Calculated properties

According to DFT-r2SCAN, Mg2SeTe in I-42d has a volume per atom of 29.8 Å³/atom.

At the HSE03 level, Ti₄Co₇Ni intermetallic in P2/m, #10 shows a volume per atom of 11.8 Å³/atom.